DFT results

Task: estimate the PBEsol ΔSCF on r²SCAN+rVV10 geometries result for a surface Hf atom (bonded to 6 O, and to I of the adsorbate; 1.4 Å below the adsorbate-free surface's top heavy atom; one of 4 alike) beside reacted TiI4 (split into I3Ti (on Hf and O) and I (on Hf)) on bare, unpassivated (-111) surface of the monoclinic polymorph of HfO2 (adsorbate coverage of 0.76 per nm²) (remark: its lab check passed, but had no case like this; its calibration, in a metal, may not carry over; other products may be lower; less sure for a transition metal in a compound).
Answer: EB(Hf 4f7/2) (adsorbate-free surface E_vac = 0, calibrated to one experimental line) 21.37 eV